DFT results

At the r2SCAN level, Cu2ZrO4 [P-1] shows a largest atomic moment of 0.58 μB and a lead of parallel spins over the best other order of -48 meV per magnetic atom. At the r2SCAN+rVV10 level, HgCdSe2 [Pna21] shows an energy of formation of -0.47 eV/atom. According to r2SCAN+rVV10, CdSnGe2Te4 [P4/mmm] has an energy of formation of -0.17 eV/atom. At the r2SCAN level, B2O3 [P61] shows an energy of formation of -2.46 eV/atom. Experiment gives B2O3 (hexagonal, P3121) a formation enthalpy of -1272.8 kJ/mol (298 K). At the r2SCAN level, the (100) face of CoSe2 [Pbca] shows a surface energy of 0.51 J/m2. According to r2SCAN+rVV10, LaTiAs2 [Fd-3m] has a net moment of 0.00 μB/atom. At the r2SCAN level, Zn3In2O4 [R-3m] shows a volume of 13.3 Å³/atom. At the r2SCAN+rVV10 level, Pd2SnRuTe6 [P2/m] shows an energy of formation of -0.34 eV/atom. According to r2SCAN+rVV10, SnSF2 [P-1] has a density of 3.99 g/cm³, an energy above competing phases of 28 meV/atom and a cohesive energy of 3.95 eV/atom. At the r2SCAN level, Zr2MoO6 [P21/c] (remark: the magnetic order is undecided) shows a net moment of 0.22 μB/atom. According to r2SCAN+rVV10, ZrNb2O7 [Pmmm] has an energy of formation of -3.00 eV/atom. According to r2SCAN, NaTiHg [Cmcm] (remark: the magnetic order is undecided) has a net moment of 0.00 μB/atom.